formula & symmetry & system & theory & cleaving energy [J/m^2] \\
\hline
ordered In₀.₅Ga₀.₅Se & R3m & 2D slab, number of layers: 1 & PBE+D3(BJ) & 0.30 \\
AlSe & C2/m & 2D slab, thickness of 5 layers & CHGNet 0.3.0+D3(BJ) (machine-learned potential) & 0.61 \\
SnMoS₄ & Cm & 2D slab, thickness of 2 layers & PBE+D3(BJ) & 0.48 \\
In2SeS & Pm & sheet, 2 layers & r²SCAN+D3(BJ) & 0.25 \\
beta-GaS & - & 2D slab, thickness of 3 layers & PBE+D3(BJ) & 0.29 \\
NiClI & R3m & 2D slab, number of layers: 1 & PET-OMat-S+D3(BJ) (machine-learned potential) & 0.33 \\
BiSbS₃ & Cm & 2D slab, thickness of 2 layers & r²SCAN+D3(BJ) & 0.27 \\
Bi₂InSbTe₆ & Pm & 2D slab, number of layers: 1 & PBE+D3(BJ) & 0.46 \\